DFT results

IrSi(011) (Si termination, axes b < a < c) with a NH adlayer, 1.57 nm² surface supercell; optB88-vdW//rev-vdW-DF2 (remark: not checked against measurements; the surface itself rearranges; the thin slab's top layer has slid); E_form per adsorbate (mean, 13.3 nm⁻², reference states NH₃(g), H₂(g)): 0.36 eV
adsorbed layer of NH₂ on Si-terminated C54-TiSi₂(111), 1.36 nm² surface supercell; r²SCAN+rVV10//rev-vdW-DF2 (remark: not checked against measurements; the surface itself rearranges; may be far too high, as forms that rebuild the surface were set aside); E_form per adsorbate (mean, 11.7 nm⁻², reference states NH₃(g), H₂(g)): -0.51 eV; E_form per adsorbate (mean, 13.2 nm⁻², reference states NH₃(g), H₂(g)): -0.45 eV; E_form per adsorbate (mean, 15.4 nm⁻², reference states NH₃(g), H₂(g)): -0.27 eV
Al(CH₃) adsorbed on Cu(111), 0.9 nm² surface supercell; optB88-vdW//rev-vdW-DF2 (remark: not checked against measurements; lies above a mixture of thinner and denser layers in rev-vdW-DF2); mean formation energy per adsorbate at 3.3 per nm², against Al(s), CH₄(g) and H₂(g): -0.23 eV; mean formation energy per adsorbate at 11.1 per nm², against Al(s), CH₄(g) and H₂(g): 0.34 eV
an adlayer of OH on Mo(321), 1.11 nm² cell; rev-vdW-DF2; E_form per adsorbate (mean, 0.9 nm⁻², reference states H₂O(g), H₂(g)): -1.81 eV; E_form per adsorbate (mean, 3.6 nm⁻², reference states H₂O(g), H₂(g)): -1.79 eV; E_form per adsorbate (mean, 5.4 nm⁻², reference states H₂O(g), H₂(g)): -1.74 eV; E_form per adsorbate (mean, 7.2 nm⁻², reference states H₂O(g), H₂(g)): -1.63 eV; E_form per adsorbate (mean, 9.0 nm⁻², reference states H₂O(g), H₂(g)): -1.54 eV; E_form per adsorbate (mean, 10.8 nm⁻², reference states H₂O(g), H₂(g)): -1.44 eV
Cp-covered Si-terminated NiSi₂(111), 1.15 nm² surface supercell; rev-vdW-DF2 (remark: not checked against measurements; a forced packing, past saturation); E_form per adsorbate (mean, 6.1 nm⁻², reference states CH₄(g), H₂(g)): 6.28 eV
adsorbed layer of I atoms on Al-terminated Al₃Ta(110), 1.4 nm² surface supercell; RPBE//rev-vdW-DF2 (remark: not checked against measurements; at best metastable in rev-vdW-DF2); E_f per adsorbate at 7.2 nm⁻² (average, referenced to I2(g)): -0.83 eV
an adlayer of SiH3 on Si-terminated HfSi(210) (axes b < c < a), 1.07 nm² cell; optB88-vdW//rev-vdW-DF2 (remark: not checked against measurements; at best metastable in rev-vdW-DF2); E_form per adsorbate (mean, 7.5 nm⁻², reference states SiH₄(g), H₂(g)): -0.43 eV; E_form per adsorbate (mean, 9.4 nm⁻², reference states SiH₄(g), H₂(g)): 0.01 eV
OH adsorbate layer on the mixed Ni–Si termination of NiSi(010) (axis convention b < a < c), 1.16 nm² surface supercell; r²SCAN+rVV10//rev-vdW-DF2 (remark: not checked against measurements; lies above a mixture of thinner and denser layers in rev-vdW-DF2); E_form per adsorbate (mean, 3.5 nm⁻², reference states H₂O(g), H₂(g)): -1.52 eV; E_form per adsorbate (mean, 5.2 nm⁻², reference states H₂O(g), H₂(g)): -1.55 eV